DFT results

amorphous In-Ga oxide (In:Ga = 1:2), Ga atom (bonded to 5 O at 1.88 to 1.94 Å), defect-free, quenched sample 4 by HSE06 on r²SCAN geometries (remark: such values missed their lab check; a learned potential made the glass) → ⁷¹Ga QCC (C_Q) 9.3 MHz
amorphous In-Ga oxide (In:Ga = 1:5), Ga atom (bonded to 4 O; 2.30 Å from the defect) at interstitial H (charge -1; as H on metal; nearest metals In at 1.7 Å, Ga at 2.3 Å, Ga at 2.7 Å, Ga at 2.9 Å and Ga at 3.0 Å) by r²SCAN (remark: such values missed their lab check; a learned potential made the glass; usually not the lowest form at this charge; includes a lasting rearrangement of the glass; the sign means little, as η is near 1) → ⁷¹Ga QCC (C_Q) 22.6 MHz, asymmetry parameter of the nuclear quadrupole interaction 0.97